{"compound": "film of Ir on 6H-SiC(0001)", "method": "r2SCAN meta-GGA", "interface energy E_int [J m-2]": -0.06}
{"compound": "a-HfSiO4 covered by crystalline Nb3YC4, interfacial oxygen 7 nm⁻²", "method": "r2SCAN meta-GGA", "remark": "a learned potential made the glass; this method failed its lab check", "EWF [eV]": 3.996}
{"compound": "F-43m ZnS(110)/P-4m2 InGaP2(001) [zincblende (100)]", "method": "r2SCAN+rVV10 with HSE06 band edges", "ΔE_v (ZnS relative to InGaP2) [eV]": -0.87, "ΔE_c (ZnS relative to InGaP2) [eV]": 0.76}
{"compound": "R3m Sb2TeSe2(0001) covered by I4/mmm NbGa3(101)", "method": "r2SCAN+rVV10", "remark": "this method failed a lab check: work of separation", "work of separation (WoS) [J m-2]": 1.20}
{"compound": "P21/c ZrO2(110) covered by Cmcm ZrSi2(001)", "method": "r2SCAN+rVV10", "remark": "this method failed a lab check: work of separation", "work of separation (WoS) [J m-2]": 1.43}
{"compound": "film of Sc3Si5 on ZnSe(110)", "method": "r2SCAN with HSE06 band edges", "remark": "this method failed a lab check: a barrier's change between two contacts on one III–V crystal; this method failed a lab check: a barrier's change between two nitrides or other such compounds on Si or Ge", "Schottky barrier height for electrons [eV]": 0.78, "Schottky barrier height for holes [eV]": 1.51}
{"compound": "Pb(001) bonded to NbSi2(11−21)", "method": "r2SCAN+rVV10", "interfacial cleavage energy [J m-2]": 1.38, "effective work of adhesion min(W_sep, 2γ_metal) [J m-2]": 0.93, "angle of contact [degrees]": 0, "film–substrate separation [Å]": 2.25}
{"compound": "P4/nmm CaHBr(001) covered by P63mc MgTe(11-20)", "method": "r2SCAN+rVV10", "work of separation (WoS) [J m-2]": 0.17, "shortest interatomic distance across the interface [Å]": 3.90, "dipole potential step across the interface [eV]": 0.07}
{"compound": "Pca21 Bi2MoO6(120)/P3221 SiO2(10-10)", "method": "r2SCAN+rVV10 with HSE06 band edges", "ΔE_v (Bi2MoO6 relative to SiO2) [eV]": 1.03, "ΔE_c (Bi2MoO6 relative to SiO2) [eV]": -3.79}
{"compound": "R-3 CrCl3(0001)/P63/mmc GaS(0001)", "method": "r2SCAN+rVV10 with HSE06 band edges", "ΔE_v (CrCl3 relative to GaS) [eV]": -2.39, "ΔE_c (CrCl3 relative to GaS) [eV]": -0.76}
{"compound": "F-43m GaP(110)/I-42d CuAlS2(110), lattice match 3", "method": "r2SCAN+rVV10 with dielectric-dependent hybrid r2SCAN band edges", "remark": "this method missed its lab check", "ΔE_v (GaP relative to CuAlS2) [eV]": 0.66, "ΔE_c (GaP relative to CuAlS2) [eV]": -0.47}
{"compound": "Al3Sc(111) bonded to SrO-terminated SrTiO3(001)", "method": "r2SCAN+rVV10", "film–substrate separation [Å]": 2.53}
{"compound": "P-3m1 SrZn2As2(0001) covered by Fd-3m LaNi2(100)", "method": "r2SCAN+rVV10", "remark": "this method failed a lab check: work of separation", "work of separation (WoS) [J m-2]": 2.05}
{"compound": "Pnma Ca2SiO4(010) covered by C2/c SnNb2O6(100)", "method": "r2SCAN+rVV10", "work of separation (WoS) [J m-2]": 1.21, "shortest interatomic distance across the interface [Å]": 2.06, "dipole potential step across the interface [eV]": 1.35}
{"compound": "P21 HfZrO4(10-2) [ferroelectric hafnia (210)] covered by P4/mmm TiAl(101)", "method": "r2SCAN+rVV10", "shortest interatomic distance across the interface [Å]": 2.06, "dipole potential step across the interface [eV]": 1.17}
{"compound": "film of ZrVSi on SiGe(100)", "method": "r2SCAN meta-GGA", "interface energy E_int [J m-2]": 0.70}
{"compound": "F-43m GaSb(110) on Cmcm NaAlF4(010)", "method": "r2SCAN+rVV10", "work of separation (WoS) [J m-2]": 0.16, "shortest interatomic distance across the interface [Å]": 3.19, "dipole potential step across the interface [eV]": 0.17}
{"compound": "film of RhSi on In2AsP(001)", "method": "r2SCAN meta-GGA", "interface energy E_int [J m-2]": 1.23}
{"compound": "a-HfO2 covered by largely disordered Ba3Hf, interfacial oxygen 4.5 nm⁻²", "method": "r2SCAN meta-GGA", "remark": "a learned potential made the glass", "vacuum work function of the separated metal slab [eV]": 2.640}
{"compound": "interstitial H at the Au(001)/GaAs(001) interface", "system": "1.56×10¹⁴ per cm²", "method": "HSE06 hybrid DFT", "remark": "a lone dopant may differ; an idealized interface; the same calculation in r2SCAN failed its lab check on Si and Ge", "energy of segregation to the interface from within GaAs [eV]": -1.65, "impurity energy at the interface relative to the Au interior [eV]": -0.52, "energy of transfer from bulk GaAs to bulk gold [eV]": -1.14}
{"compound": "Pm-3m CsPbF3(110) covered by Fm-3m Ca(110)", "method": "r2SCAN+rVV10", "remark": "this method failed a lab check: work of separation", "work of separation (WoS) [J m-2]": 1.03}
{"compound": "I-42d ZnSiAs2(101)/I-42d ZnSnP2(101), lattice match 2", "method": "r2SCAN+rVV10 with dielectric-dependent hybrid r2SCAN band edges", "remark": "not checked against measurements", "ΔE_v (ZnSiAs2 relative to ZnSnP2) [eV]": 0.19, "ΔE_c (ZnSiAs2 relative to ZnSnP2) [eV]": 0.18}
{"compound": "C2/c NdNbO4(010) covered by Pm-3m NiAl(110)", "method": "r2SCAN+rVV10", "shortest interatomic distance across the interface [Å]": 1.91, "dipole potential step across the interface [eV]": 1.53}
{"compound": "VSi2 on Si(001), with segregated Sr", "method": "r2SCAN meta-GGA", "interface energy E_int [J m-2]": 1.42}
{"compound": "film of Ni4B3 on Si(111)", "method": "r2SCAN meta-GGA", "interface energy E_int [J m-2]": 0.62}
{"compound": "TiNi2Ga on ZnO(10-10)", "method": "r2SCAN with HSE06 band edges", "remark": "this method failed its lab check", "Schottky barrier height for electrons [eV]": -0.22, "Schottky barrier height for holes [eV]": 2.72}
{"compound": "Os3Y on amorphous HfO2", "method": "r2SCAN meta-GGA", "remark": "a learned potential made the glass", "vacuum work function of the separated metal slab [eV]": 3.097, "work of separation W_sep without relaxation [J m-2]": 3.533}
{"compound": "Ta(110) on AlF3(10−10) (rhombohedral trifluoride structure)", "method": "r2SCAN+rVV10 with HSE06 band edges", "Schottky barrier height for electrons [eV]": 3.32}
{"compound": "P-3m1 Ba5Ta4O15(0001) covered by P63/mmc AlTi4N3(0001)", "method": "r2SCAN+rVV10", "remark": "this method failed a lab check: work of separation", "work of separation (WoS) [J m-2]": 1.60}
{"compound": "film of NbCr2 on diamond(110)", "method": "r2SCAN meta-GGA", "interface energy E_int [J m-2]": 3.36}
{"compound": "P63/mmc SrIn2P2(0001)/P-3m1 Rb2PtC2(11-20)", "method": "r2SCAN+rVV10 with HSE06 band edges", "ΔE_v (SrIn2P2 relative to Rb2PtC2) [eV]": 0.88, "ΔE_c (SrIn2P2 relative to Rb2PtC2) [eV]": 0.39}
{"compound": "film of YSb on Si(110)", "method": "r2SCAN with HSE06 band edges", "remark": "this method failed its lab check", "Schottky barrier height for electrons [eV]": 0.74, "Schottky barrier height for holes [eV]": 0.38}